Simulation summary

Within DFT-r2SCAN, Cu2SiSe2S in Cmc21 is found to have an average QTAIM charge of Cu of 0.46 e, an average QTAIM charge of Si of 2.26 e, an average QTAIM charge of Se of -0.96 e and an average QTAIM charge of S of -1.26 e.

CeNp₅P₆ in C2/m, no. 12 was studied in DFT-r2SCAN, where its Np–P nearest-neighbor distance equals 2.87 Å and its Ce–P nearest-neighbor distance equals 2.93 Å.

CaRhSn₃ in I4mm, no. 107 was studied in DFT-r2SCAN, where its 4d orbital population per Rh atom (occupied states) equals 8.6, its normalized first moment of the occupied Rh 4d projected density of states about E_F equals -2.57 eV, its 5s orbital population per Sn atom (occupied states) equals 1.5, its normalized first moment of the occupied Sn 5s projected density of states about E_F equals -7.26 eV, its 5p orbital population per Sn atom (occupied states) equals 2.8 and its normalized first moment of the occupied Sn 5p projected density of states about E_F equals -2.96 eV.

YbNiIn₄ in Cmcm, no. 63 was studied in DFT-r2SCAN, where its imaginary part of the dielectric constant due to interband transitions at 0.5 eV equals 101, its imaginary part of the dielectric constant due to interband transitions at 0.75 eV equals 53, its imaginary part of the dielectric constant due to interband transitions at 1 eV equals 40, its imaginary part of the dielectric constant due to interband transitions at 1.25 eV equals 38, its imaginary part of the dielectric constant due to interband transitions at 1.5 eV equals 32 and its imaginary part of the dielectric constant due to interband transitions at 2 eV equals 25.